r2SCAN on r2SCAN+rVV10 geometries run on vacuum-separated HfO2 (-111) slab containing 6 cation layers and constructed from the monoclinic structure (space group P21/c), bare, doped with 1 Al for Hf and 1 interstitial H per 44 Å² cell, dopants in the outermost cation layer (remark: not checked against measurements) finished: Al doping energy ΔE with uptake of corundum Al2O3 and H2O and release of m-HfO2 = -0.186 eV per Al, dopant-induced shift in the vacuum-level step ΔE_vac (dopant side minus far side) = -0.29 eV